[PET-OMat-S (machine-learned potential)] LiGaTe2 (space group R3m): bulk modulus = 23 GPa
[PBEsol] ferroelectric lithium niobate (space group R3c): bulk modulus = 114 GPa [observed: bulk modulus = 114.9 GPa (trigonal, single crystal, 293 K, Hill average of single-crystal constants, adiabatic, resonance)]
[SevenNet-l3i5 (machine-learned potential)] Au3LuPtZr (space group Cm): bulk modulus = 129 GPa
[PET-OMat-S (machine-learned potential)] ordered FeTe0.75S1.25 (space group R3): bulk modulus = 128 GPa